Calculated properties

| crystal | case | functional | remark | result |
|---|---|---|---|---|
| amorphous HfO2 with 6.7 OH per nm² | reaction HfCl4 → HfCl3* + Cl* at a full inhibitor layer of HCOOH (bound by HCOOH + OH* → CHO2* + H2O; 6.7 per nm²), less one molecule per cell,, 1.19 nm² cell, gas at 10 Pa | transition-state theory on HSE06-D3(BJ)//r2SCAN+rVV10 | not checked against measurements; from a constrained structure, not a true saddle; one patch of a glass that a learned potential made; with estimated vibrations | Arrhenius activation energy of the reaction from the adsorbed state (250 °C) 0.95 eV; log10 of the rate constant of the reaction from the adsorbed state in s⁻¹ (250 °C) 3.5; log10 of the forward rate per site in s⁻¹, ignoring the reverse reaction (250 °C) 2.6 |
| methylated a-SiO2 (SiOCH model) with 2.8 Si-CH3 and 1.4 OH per nm² | reaction O-H* + SiPh(OMe)3 → O-SiPh(OMe)2* + MeOH (SiPh(OMe)3 = trimethoxy(phenyl)silane), surface cell area 1.45 nm², p = 10 Pa | transition-state theory on HSE06-D3(BJ)//r2SCAN+rVV10 | r2SCAN+rVV10 missed its lab check on sticking probabilities; one patch of a glass that a learned potential made; the slab may have a lower form | Arrhenius activation energy of the reaction from the adsorbed state (250 °C) 1.39 eV; log10 of the rate constant of the reaction from the adsorbed state in s⁻¹ (250 °C) -2.1; log10 of the reverse rate constant in s⁻¹ (250 °C) -2.1; log10 of the reaction probability per collision (250 °C) -10.4 |
| bare ruthenium(0001) | reaction RuCp2 → C10H9Ru* + H* (by C-H scission; RuCp2 = bis(cyclopentadienyl)ruthenium) at a full inhibitor layer of acetylacetone (enol) (bound by Hacac → C5H7O2* + ½ H2; 2.5 per nm²), surface cell area 1.57 nm², p = 10 Pa | transition-state theory on optB88-vdW//r2SCAN+rVV10 | not checked against measurements; the inhibitors move aside, over an unknown barrier; with estimated vibrations | Arrhenius activation energy of the reaction from the adsorbed state (250 °C) 1.27 eV; log10 of the rate constant of the reaction from the adsorbed state in s⁻¹ (250 °C) -0.1; log10 of the reverse rate constant in s⁻¹ (250 °C) 10.2; log10 of the reaction probability per collision (250 °C) -8.4 |
| amorphous Al2O3 surface with an OH density of 7.2 nm⁻² | reaction O-H* + AlMe2(OiPr) → O-AlMe(OiPr)* + CH4 (AlMe2(OiPr) = isopropoxodimethylaluminium) at a full inhibitor layer of aniline (bound by aniline + OH* → C6H6N* + H2O; 4.5 per nm²), less one molecule per cell,, surface cell area 1.11 nm², p = 10 Pa | transition-state theory on rev-vdW-DF2//r2SCAN+rVV10 | not checked against measurements; an unconfirmed saddle; one patch of a glass that a learned potential made; other bonds change too; the slab has a lower form; with estimated vibrations | Arrhenius activation energy of the reaction from the adsorbed state (250 °C) 0.56 eV; log10 of the rate constant of the reaction from the adsorbed state in s⁻¹ (250 °C) 7.1; log10 of the reverse rate constant in s⁻¹ (250 °C) 3.3; log10 of the reaction probability per collision (250 °C) -8.8 |